{"compound": "monoclinic ZrO2", "space_group": "P21/c", "system": "C on O's site next to Sr on Zr's site, charge -1, spin 1/2, on the O site with 3 Zr at a mean 2.09 Å, about C1 symmetry, nucleus: O with 3 Zr at 2.07 to 2.10 Å, 2.76 Å from the atom with the most spin", "method": "PBEsol on HSE06 geometries", "isotropic ¹⁷O HFCC [MHz]": -12.6, "¹⁷O dipolar hyperfine coupling T (A∥ = a_iso + 2T) [MHz]": -4.91, "net unpaired spin inside the atomic Voronoi polyhedron [electrons]": 0.035}
{"compound": "interstitial F atom in the vicinity of the a-HfO₂/a-InGa₃Zn₂O₈ interface", "system": "depth of 5.4 Å in amorphous InGa₃Zn₂O₈ from interface 1, 1 Ga neighbor(s) in charge state +1, 2 Zn neighbor(s) in charge state -1", "method": "HISS", "remark": "one site in one model; includes a wider rearrangement of the stack; involves a charge at which the stack's own anions bond to each other; the defect moves or rebonds away from this site; the same calculation in HSE06 missed its lab check", "trap energy E_T − E_V for the +1/-1 transition, with respect to the a-InGa₃Zn₂O₈ valence band [eV]": 2.30}
{"compound": "α-quartz GeO2", "space_group": "P3121", "system": "Br on O's site", "method": "HSE06", "r_min(Br–O), charge state q = +3 [Å]": 1.89, "off-center displacement of Br (charge state +3) [Å]": 1.42, "r_min(Br–Ge), charge state q = +1 [Å]": 2.23, "off-center displacement of Br (charge state +1) [Å]": 0.48, "r_min(Br–Ge), charge state q = -1 [Å]": 2.21, "off-center displacement of Br (charge state -1) [Å]": 0.54}
{"compound": "missing oxygen atom near the interface of o-HfO₂(100) on a-SiO₂", "system": "1.8 Å into the orthorhombic HfO2 from interface 1, total charge 0, reaction: the O vacancy + H2 → 2 H on its cations", "method": "r2SCAN", "remark": "one path at one site in one model; an end point may not be fully relaxed; more than one step, with one saddle converged; not checked against measurements", "E_a (forward) [eV]": 0.36}
{"compound": "4H-SiC", "system": "C antisite on the Si site adjacent to Si-site vanadium, 4H phase, net charge -1, total spin 1, both on silicon k sites, approximate point group C1", "method": "HSE06", "summed spin population Σρ(C) [electrons]": 0.02, "summed spin population Σρ(Si) [electrons]": 0.11, "summed spin population Σρ(V) [electrons]": 1.87}
{"compound": "InGaZnO₄:Lu (R3m, 11.1% substitution on the Ga site, [Lu] = 1.4×10²¹ cm⁻³)", "system": "Ga and Zn ordered into separate layers, periodic impurities in the neutral charge state, lattice vectors from r2SCAN before doping, SOC off", "method": "LAK on r2SCAN geometries", "remark": "not checked against measurements", "doped-to-undoped conduction band velocity ratio at the filling level for one electron per dopant, corrected for supercell band folding": 1, "spectral weight of the unfolded conduction band at the level corresponding to one electron per dopant [%]": 97, "proportion of conduction-band wavefunction weight on Lu sites at E_F assuming one electron per dopant [%]": 1.1, "fraction of the conduction band on the replaced host atom prior to doping, at the filling level for one electron per dopant [%]": 1.9}
{"compound": "rhombohedral ZnInGaO₄", "space_group": "R3m", "system": "Ir_In", "method": "HSE06", "remark": "a charge may not be stable; the carriers may be the host's own", "max. stable charge state q [e]": 3}
{"compound": "amorphous mixed oxide of indium, gallium and zinc in the atomic proportions 2:1:3", "system": "O atom (bonded to 1 In, 1 Ga and 1 Zn at 1.82 to 2.09 Å), defect-free quenched configuration #7", "method": "r2SCAN with semicore states", "remark": "such values missed their lab check; a learned potential made the glass", "C_Q(¹⁷O) [MHz]": 4.83}